First-principles data

We ran r2SCAN meta-GGA on Sr₄BiO₇ (P2₁) and found that its root-mean-square displacement of Sr along one axis at 298 K is 0.089 Å, its root-mean-square displacement of Bi along one axis at 298 K is 0.065 Å and its root-mean-square displacement of O along one axis at 298 K is 0.108 Å. When Zn₃ScAlO₆ (R3m) (at a temperature of 600 K) is calculated with r2SCAN meta-GGA, the median speed of the phonons responsible for heat conduction along the easiest heat-flow direction is 2.3 km s⁻¹ and the τ_median of heat carriers along the axis of largest κ is 6.3 ps. We ran r2SCAN meta-GGA on Ca3N2 (C2/m) and found that its high-frequency edge of the phonon DOS is 578 cm-1, its maximum ωLO(Γ) is 578 cm-1, its average phonon frequency ⟨ω⟩ is 264 cm-1, its TD derived from the average phonon frequency is 507 K, its largest gap in the phonon spectrum is 0 cm-1 and its zero-point energy correction is 49.2 meV per atom. We ran r2SCAN meta-GGA on CaZrF₆ (calcium hexafluorozirconate) (Cmme) and found that its dNN(Zr–F) is 2.02 Å and its dNN(Ca–F) is 2.30 Å.